Simulation summary

| Crystal | Symmetry | Case | Theory | Remark | Specific surface energy [J/m^2] |
|---|---|---|---|---|---|
| orthorhombic AgInBi | Immm | (100) face, film thickness 8.3 Å | SOGGA | doubtful: it includes the strain energy of another functional's geometry | 0.76 |
| tetragonal Rh₄NiIn₅ | P4/mmm | (110) face, film thickness 4.4 Å | r²SCAN+rVV10 | - | 1.56 |
| TbPd2Sn | Fm-3m | (110) surface, 4.7 Å film | PET-OMat-S (machine-learned potential) | - | 0.79 |
| Ca3Zn2Ga | P4/mmm | (110) surface, 10.2 Å film | PET-OMat-S (machine-learned potential) | - | 0.55 |
| trigonal YScAu₂Ga₂ | P-3m1 | (11-20) face, film thickness 4.4 Å | optB88-vdW | doubtful: it includes the strain energy of another functional's geometry | 1.38 |
| orthorhombic ordered Zr₀.₅Ti₀.₅Si₂ | Pmma | (100) face, film thickness 7.2 Å | MS0 | doubtful: it includes the strain energy of another functional's geometry | 1.56 |
| trigonal Cu₂SnP₂ | P-3m1 | (10-11) face, film thickness 11.8 Å | r²SCAN+D3(BJ) | - | 0.82 |
| YAgS2 | P-421m | (001) surface, 8.2 Å film | HSE06 | - | 0.53 |
| tetragonal LaPd₄In₂ | I4/mmm | (101) face, film thickness 4.4 Å | PBEsol | - | 1.19 |
| orthorhombic Sc₅Co₂In₄ | Pbam | (100) face, film thickness 3.7 Å | HSE06 | doubtful: it includes the strain energy of another functional's geometry | 1.27 |
| monoclinic AuO | P2₁/c | (110) face, film thickness 10.9 Å | LDA | doubtful: it includes the strain energy of another functional's geometry | 1.24 |
| rhombohedral RaWF₆ | R-3m | (11-20) face, film thickness 11.4 Å | N12 | doubtful: it includes the strain energy of another functional's geometry | 0.16 |